First-principles data

With r²SCAN+rVV10, we obtain for glassy lanthanum aluminum strontium oxynitride (Al/(La+Al+Sr) = 0.29, Sr/(La+Al+Sr) = 0.18, N/(N+O) = 0.16) (remark: a learned potential made the glass) a Cahill–Pohl κ_min at 300 K of 0.75 W m-1 K-1, a high-temperature minimum thermal conductivity (Cahill model) of 0.82 W m-1 K-1, a longitudinal speed of sound of 4.75 km s⁻¹ and a vT of 2.36 km s⁻¹.
Calculations on glassy Sn0.48Zn0.37Ge0.15O1.63 with r²SCAN+rVV10 (remark: a learned potential made the glass) yield a Cahill–Pohl κ_min at 300 K of 0.97 W m-1 K-1, a high-temperature minimum thermal conductivity (Cahill model) of 1.1 W m-1 K-1, a longitudinal speed of sound of 5.12 km s⁻¹ and a vT of 2.63 km s⁻¹.
With r²SCAN+rVV10, we obtain for glassy silicon zirconium oxynitride (Zr/(Si+Zr) = 0.22, N/(N+O) = 0.35) (remark: a learned potential made the glass; this method failed its lab check; its conductivities tend to be low) a harmonic Allen-Feldman heat conductivity at 300 K of 0.855 W m-1 K-1 and a thermal diffusivity D at T = 300 K of 0.433 mm²/s.
With HSE06, we obtain for N on O's site in amorphous Zr2Al2O7 (remark: this method missed its lab check; a learned potential made the glass; often inside a band) a σ of the vertical level E − EV over sites, q = 0 → +1 of 0.07 eV.